DFT results

Au6BBi2 [Fm-3m] (on the lattice of Pd6BBi2) was studied in HSE12s, where its electronic density of states near the Fermi level (within about 0.2 eV) equals 0.353 states/eV per atom.
Within LDA, GaAl₂BAs₄ [No. 44] is found to have an electronic density of states near the Fermi level (within about 0.2 eV) of 0.317 states/eV per atom.